{"compound": "3R-molybdenum disulfide", "space_group": "R3m", "system": "B_i, atoms exchanged with reservoirs of the pure elements", "method": "HSE06", "remark": "a lower state may be missing; not checked against measurements", "charge-state -2 formation energy (EF at the VB maximum) [eV]": 5.37}
{"compound": "amorphous InGaZnO4 with no adsorbates or capping groups", "system": "etch step COF2(g) → COF (on 1 Ga and 1 O) + F (on 2 Zn), with the surface's O-Ga and In-O formed (COF2 breaking its C-F bond), cell area 1.16 nm²", "method": "RPBE//r2SCAN+rVV10", "remark": "not checked against measurements; a higher saddle may lie on the way; one patch of a glass that a learned potential made; the path starts from an adduct; the saddle covers only a later part of the step; the saddle covers only part of the step", "backward barrier [eV]": 1.08}
{"compound": "gas-phase formation of SiH3CH3 and AlH2(CH3) from SiH2(CH3)2 and AlH3 via ligand exchange", "method": "CCSD(T)//ωB97X-D3(BJ)", "remark": "not checked against measurements", "H(TS) − H(separated reactants) at 298 K on the singlet (S = 0) surface [kJ mol⁻¹]": 86.0}
{"compound": "β-silicon nitride", "system": "Hf_Si, charge-neutral", "method": "PBEsol (partly with r2SCAN force constants) + T-matrix", "remark": "not checked against measurements; this method makes the pure crystal's conductivity far too high", "lowest resonance frequency in phonon scattering from the phase shifts, including broad resonances [THz]": 2.8}
{"compound": "wurtzite ZnO containing 25 at.% calcium relative to total cations", "system": "ε = 0% (biaxial), (0001) film, Zn36Ca12O48 SQS supercell, collective wurtzite-to-wurtzite inversion via the layered-hexagonal geometry", "method": "r2SCAN", "remark": "the same calculation in r2SCAN+rVV10 missed its lab check; real films switch at far lower fields", "ideal coercive field from the steepest point of the switching energy profile, forward [MV/cm]": 20.3, "backward intrinsic coercive field (maximum-slope estimate from the switching path) [MV/cm]": 19.8}
{"compound": "Si2H6* dissociation to 2 SiH3* on the Si-terminated (112) surface of tetragonal WSi2 with 18.5 W adatoms per nm²", "system": "supercell area of 1.24 nm²", "method": "harmonic transition-state theory on optB88-vdW//rev-vdW-DF2", "remark": "the same calculation in rev-vdW-DF2 missed its lab check on clean surfaces' barriers; an adsorbed state may be short-lived; the layer is metastable; only an estimate, as no saddle converged; may be too fast, as any rise to the separated fragments isn't counted; a reactant or product has no intact minimum", "log10 of the backward rate constant in site⁻¹ s⁻¹ at 300 °C and unit coverages": -1.5}
{"compound": "surface reaction CHCCHCHCC_ads → CCCHCHCC_ads + H_ads on single-crystal Rh(100)", "method": "RPBE//rev-vdW-DF2", "remark": "not checked against measurements", "energy change of the surface reaction, each species adsorbed on its own [eV]": 0.17}
{"compound": "fourth intermediate in the aqueous cleavage of the Si-N bond of SiF3-NHSiF3 (a cluster model of silicon nitride) by HF2⁻", "system": "3 further explicit waters, etchant at 1 mol/L, associative path; at this point: adduct", "method": "ωB97M-V/SMD//B3LYP-D4", "remark": "a structure keeps a stray imaginary mode", "WBI of the Si–N bond to the leaving group": 0.35, "intrinsic atomic orbital partial charge on the central silicon atom [e]": 1.99, "leaving N atom charge (IAO) [e]": -1.00, "Si-O WBO (newly formed bond)": 0.51}
{"compound": "gas-phase protolysis MnCp2 + CH3SH → Mn(CH3S)Cp + CpH", "method": "r2SCAN-D4//ωB97X-D3(BJ)", "remark": "the same calculation in ωB97M-V missed its lab check on transition metals' reaction enthalpies; a ground state's spin is unsure", "ΔH of reaction at 298 K [kJ mol⁻¹]": 15.8}
{"compound": "upper-layer-shifted HfSSe/HfSe2 bilayer, 7/12 of the long diagonal from AbC CaB, with HfSSe on top ordered Se-Hf-S from the bottom", "system": "in-plane positions lettered from the bottom up, anions as capitals, layers strained to match, AbC AbC corresponds to 1/3", "method": "r2SCAN+rVV10", "remark": "not checked against measurements", "total energy referenced to the AbC AbC stacking order [meV per unit cell]": 26.35, "interlayer spacing d (between the facing atomic planes) [Å]": 3.299, "Δφ (electrostatic potential in vacuum, above minus below) [mV]": 67.7}
{"compound": "sphalerite (zinc sulfide)", "system": "substitutional vanadium on the Zn site, dopant-favourable growth limit, (Δμ_V, Δμ_Zn) = (-1.59, -0.9) eV with respect to the elements", "method": "r2SCAN with HSE06 band edges", "remark": "not checked against measurements", "charge-state +2 formation energy (EF at the VB maximum) [eV]": -0.61, "charge-state +1 formation energy (EF at the VB maximum) [eV]": -0.62, "charge-state 0 formation energy (EF at the VB maximum) [eV]": 1.30, "charge-state -1 formation energy (EF at the VB maximum) [eV]": 4.88, "energy of defect formation with the Fermi level at the gap centre [eV]": 1.06}
{"compound": "silicon carbodiimide nitride (Si2CN4)", "space_group": "Aea2", "system": "Sc_Si", "method": "HSE06", "remark": "less sure for a partly filled d or f shell; a charge may not be stable; the carriers may be the host's own; the host's gap may be too narrow; not checked against measurements", "(0/+) donor level above the valence band [eV]": 0.10, "(0/+) donor level below the conduction band [eV]": 5.69}
{"compound": "amorphous SiO2 surface with 4.1 OH groups per square nanometer", "system": "reaction (O)2Zr(NMe2)2* + H2O → (O)2Zr(NMe2)(OH)* + HNMe2 (co-reactant's ligand exchange; following O-H* + Zr(NMe2)4 → O-Zr(NMe2)3* + HNMe2 and then O-H* + O-Zr(NMe2)3* → (O)2Zr(NMe2)2* + HNMe2; the grafted Zr is bonded to two O and one OH of the surface), cell area 1.45 nm²", "method": "transition-state theory on RPBE//r2SCAN+rVV10", "remark": "r2SCAN+rVV10 missed its lab check on barriers; a barrierless path may exist; one patch of a glass that a learned potential made", "base-10 logarithm of the forward reaction rate (s⁻¹ per vacant site) for the gaseous reactant at 1 Torr and 300 °C": -1.4, "base-10 logarithm of the forward reaction rate (s⁻¹ per vacant site) for the gaseous reactant at 1 Torr and 400 °C": -0.8, "log10 of the first-order rate constant in s⁻¹ for barrier crossing from the adsorbed state at 100 °C": 2.7, "log10 of the first-order rate constant in s⁻¹ for barrier crossing from the adsorbed state at 200 °C": 4.8, "log10 of the first-order rate constant in s⁻¹ for barrier crossing from the adsorbed state at 300 °C": 6.2, "log10 of the first-order rate constant in s⁻¹ for barrier crossing from the adsorbed state at 400 °C": 7.2}
{"compound": "quartz-type germanium dioxide", "system": "Mg_Ge, most stable geometry for each charge state", "method": "r2SCAN", "remark": "not checked against measurements", "relaxation volume ΔV_rel of the -2 charge state, Fermi energy at the valence band edge [Å³]": 5.7, "relaxation volume (charge state -2, electron reservoir at the CBM) [Å³]": -7.7, "∂E^f/∂ε_biax, (001) plane, tensile ε > 0, q = -2, EF = VBM [meV/%]": -39, "strain derivative of the defect formation energy for uniaxial stress along [100] (tensile strain positive), charge state -2, EF at the VBM, minimum over defect orientations [meV/%]": -21, "upper limit over orientations of the formation energy vs. tensile strain slope, uniaxial stress along [100], charge -2, Fermi energy at the valence band edge [meV/%]": 3}
{"compound": "encounter complex in the gas-phase protolytic reaction of In(CH3)3 with CH3CH2OH yielding In(CH3CH2O)(CH3)2 and CH4", "system": "total electron spin 0", "method": "ωB97X-D3(BJ)", "H-C internuclear distance for the bond formed in going from reactants to products [Å]": 3.02, "Mayer bond order of the H–C bond formed in the reaction": 0.00}
{"compound": "ferroelectric orthorhombic hafnium oxide", "system": "Mg_Hf–Si_Hf, charge -3, C1 symmetry, local vibrational mode: the highest of 2, mainly a stretch of O-Si", "method": "RPBE at r2SCAN's lattice", "remark": "its lab check passed, but had no case like this", "harmonic vibrational wavenumber [cm-1]": 793}
{"compound": "interfacial Mg at coincident Cu(111)/W(110)", "system": "Γ = 1/1.11 atoms/nm², 10:8 interface supercell, twisted by 5.3°, W lattice strained -0.3% and -2.3%", "method": "PBEsol", "remark": "the same calculation in r2SCAN missed its lab check; an idealized interface, with no sites tried inside the W; the conductor would break within itself first", "solute-induced change in the work of separation per solute atom in the Rice-Wang model, solute on the W side after fracture (negative = embrittling) [eV]": -0.47}
{"compound": "monoclinic zirconia", "space_group": "P21/c", "system": "Mg_Zr–H_i, charge 0, spin 1/2, about C1 symmetry, nucleus: Zr with 7 O at 2.05 to 2.31 Å, 2.12 Å from the atom with the most spin", "method": "r2SCAN on HSE06 geometries", "remark": "this charge is never the stable one", "⁹¹Zr nuclear quadrupole coupling constant (NQCC) [MHz]": -21.7, "spin-up minus spin-down electron count in the atom's Voronoi cell [electrons]": -0.010}
{"compound": "bare α-Al2O3(1-102)", "system": "ordered monolayer of the alcohol C10H5F17O (R-OH → RO* + H*, R = 1H,1H,2H,2H-perfluorodecyl, H* on a surface anion)", "method": "rev-vdW-DF2", "remark": "not checked against measurements; a small difference, which magnifies errors", "grafting energy per additional molecule between grafting densities of 2.05 and 2.74 nm⁻² (negative = favourable) [eV]": -1.5, "grafting energy per additional molecule between grafting densities of 2.74 and 3.08 nm⁻² (negative = favourable) [eV]": -2.6}
{"compound": "Si dangling bond (backed by two O and one Si) with added S near the interface of SiO2 on Si(110)", "system": "1.4 Å deep in a-SiO2, measured from interface 1", "method": "r2SCAN", "remark": "one site in one model; a metastable level in HSE06; a lower structure may be missing; the passivant also bonds to other atoms; the same calculation in HSE06 missed its lab check", "(+1/0) charge transition level above the Si VBM [eV]": 0.05}
{"compound": "reaction Ir(acac)3(g) + 9 O3(g) → Ir(s) + 15 CO(g) + 21/2 H2(g) + 9 O2(g)", "system": "acac: acetylacetonate", "method": "r2SCAN+rVV10//rev-vdW-DF2", "remark": "this method missed its lab check, putting depositions too far uphill", "electronic energy change of the reaction, ΔE [eV]": -11.86, "Gibbs free energy change at 200 °C for gaseous reactants and products each at 1 bar [eV]": -31.79, "Gibbs free energy change at 300 °C for gaseous reactants and products each at 1 bar [eV]": -35.35, "Gibbs free energy change at 400 °C for gaseous reactants and products each at 1 bar [eV]": -38.88}
{"compound": "a regular C-C bond with added F near the interface of SiO2 on the polar faces of 4H-SiC (model 4)", "system": "1.1 Å into the 4H-SiC from interface 1, the Si face, (0001), of 4H-SiC against SiO2", "method": "HISS", "remark": "one site in one model; the passivant doesn't stay bonded at the defect; the defect moves or rebonds away from this site; not checked against measurements", "binding energy of F relative to a free F atom (positive if bound), charge state 0 before and after binding [eV]": 1.72, "E_bind relative to an isolated F atom (Fermi energy at the 4H-SiC VBM, positive for exothermic binding) [eV]": 3.52}
{"compound": "gas-phase formation of MoO2ClF and SiCl3F from MoO2F2 and SiCl4 via ligand exchange", "method": "CCSD(T)//ωB97X-D3(BJ)", "remark": "not checked against measurements; its basis overbinds saddles with such heavy atoms, so the barrier is probably too low", "H(TS) − H(separated reactants) at 298 K on the singlet (S = 0) surface [kJ mol⁻¹]": 54.3}
{"compound": "Ta hopping along the Ir/TiN coincidence interface (Ir(111) ∥ TiN(111), Ti-terminated)", "system": "periodic interface cell with 16:13 surface cells, 13.9° between the lattices, TiN strain 0.8% × 0.8%", "method": "r2SCAN", "remark": "this method missed its lab check; an idealized interface; metastable, as the host can rebuild around the defect", "E_seg relative to the most stable bulk Ir site (negative = bound) [eV]": 0.21}
{"compound": "amorphous In-Ga-Zn oxide (In:Ga:Zn = 4:1:1)", "system": "H atom (neighbours In at 1.77 Å (which has 4 O), Zn at 1.96 Å (4 O); nearest O at 2.38 and 2.48 Å) at interstitial H (charge -1; as H on metal; nearest metals In at 1.8 Å, Zn at 2.0 Å, In at 2.6 Å, Ga at 3.0 Å and Ga at 3.2 Å)", "method": "HSE06 on r2SCAN geometries", "remark": "such values missed their lab check, which had only other elements; a learned potential made the glass; usually not the lowest form at this charge", "NQCC C_Q for ²H [MHz]": 0.057, "asymmetry parameter of the nuclear quadrupole interaction": 0.18}
{"compound": "activated complex for sulfur diffusion into the silicon-terminated (110) face of Mo3Si", "system": "θ_S = 1.5 atoms/nm², between the lowest energy minima in the depth ranges 0–2.15 Å and 2.15–4.3 Å", "method": "rev-vdW-DF2", "height h of S above the top atoms of the bare surface [Å]": -2.92, "minimum S–Si interatomic distance [Å]": 2.00, "minimum S–Mo interatomic distance [Å]": 2.19, "S Bader charge [e]": -1.36}
{"compound": "amorphous Si40C44H60 (SiC:H, [H] = 42 at.%)", "system": "reaction Si-C + CH3OH → Si-OCH3 + H-C of one molecule with one Si-C bond, at one Si–C bond, 1.91 Å long, picked to give a low transition state, the attacked Si bound to 1 H and 3 C and the leaving C bound to 1 H and 3 Si at 101°, 103° and 131° to the bond", "method": "r2SCAN+rVV10", "remark": "the glass is a bond-switching model", "ZPE correction to the energy of the unreacted molecule next to the bond (relative to the free gas and bare glass) [eV]": 0.09, "ΔZPE‡ relative to the separated gas molecule and glass host [eV]": 0.04, "zero-point vibrational energy correction to the reaction energy (isolated molecule and bare glass as reactants) [eV]": 0.11}
{"compound": "Si2H6 adsorbed on N(CH3)2-precovered Mo(321) with 3.6 N(CH3)2 per nm²", "system": "supercell area of 1.11 nm²", "method": "optB88-vdW//rev-vdW-DF2", "remark": "the same calculation in rev-vdW-DF2 missed its lab check on clean surfaces; an adsorbed state may be short-lived; only a state on top of the layer, and a chemisorbed one may have been missed; it may split as it lands", "E_ads (negative if bound) [eV]": -0.40}
{"compound": "product complex for the gas-phase ligand-exchange reaction WBr5 + GeH4 → WHBr4 + GeH3Br", "system": "spin multiplicity 2", "method": "ωB97X-D3(BJ)", "W–Br separation for the bond that undergoes scission in the reaction [Å]": 2.78, "Mayer bond index of the W-Br bond that the reaction cleaves": 0.41, "Ge–H separation for the bond that undergoes scission in the reaction [Å]": 2.59, "Mayer bond index of the Ge-H bond that the reaction cleaves": 0.03, "W-H internuclear distance for the bond formed in going from reactants to products [Å]": 1.68, "Mayer bond order of the W–H bond formed in the reaction": 0.87}
{"compound": "bare Pd(111) surface", "system": "C atom (bonded to H, N and C, and to Pd of the surface; one of 2 alike) of intact adsorbed pyridine, 0.95 nm⁻² coverage", "method": "r2SCAN on r2SCAN+rVV10 geometries", "ground-state QTAIM charge of C [e]": 0.45, "final-state partial charge on C from Bader analysis, including the charge of the core hole [e]": -0.76, "gain in QTAIM electron population of the adsorbate due to the core hole (exaggerates the charge transfer)": 0.82}
{"compound": "Cl-terminated Si(100)-(2×1) (one Cl per dimer atom)", "system": "one impact of a neutral 75 eV Ar atom, impinging along the normal, aimed 0.1 Å from the highest Si, with the line 0.75 Å from an Cl atom 1.9 Å over the top and 0.10 Å from an Si atom in the top level, surface at 0 K", "method": "r2SCAN molecular dynamics", "remark": "one trajectory, not a mean", "max. Ar depth relative to the highest host atom (positive below, negative above) [Å]": -0.34, "minimum projectile–Cl distance along the trajectory [Å]": 1.35, "minimum projectile–Si distance along the trajectory [Å]": 1.54, "maximum Si recoil energy in the slab [eV]": 14.90, "maximum Cl recoil energy in the slab [eV]": 37.91}
{"compound": "amorphous In-Ga-Zn-O (In:Ga:Zn = 1:2:1)", "system": "Ga atom (neighbours O at 1.97, 1.97, 2.00 and 2.16 Å; nearest metal Zn at 2.93 Å; 1.99 Å from the defect) with the most spin in its sphere at an O vacancy holding one H (charge 0; as H on metal; the missing O was bonded to 1 In, 1 Ga and 1 Zn; nearest metals Zn at 1.7 Å, Ga at 2.0 Å, In at 2.6 Å, Ga at 3.1 Å and Ga at 3.3 Å)", "method": "HSE06 on r2SCAN geometries", "remark": "a learned potential made the glass; it may ionize in a larger cell; this form is never the stable one in HSE06", "Ns↑ − Ns↓ in the atom's PAW sphere [electrons]": 0.168, "p component of the local spin magnetization in the PAW sphere [electrons]": 0.102, "atomic d spin population ρd within the PAW radius [electrons]": 0.005}